DFT results

formula & symmetry & theory & free-carrier plasma energy without interband screening [eV] & minimum Drude plasma frequency over polarization directions [eV] & lowest volume plasmon energy E$_p$ [eV] & fraction of incident sunlight absorbed by an opaque specimen [%] & light transmittance τ$_v$ of a 10 nm layer [%] & width of the energy range where the principal components of Re ε differ in sign [eV] \\
\hline
hexagonal CaMnGe$_3$ & P6$_3$/mmc, #194 & r2SCAN & 3.05 & 2.92 & 16.46 & 45 & 17 & 0.00 \\
orthorhombic Y$_2$RhPt$_5$ & Pbam, #55 & r2SCAN & 4.54 & 4.14 & 13.01 & 42 & 18 & 0.00 \\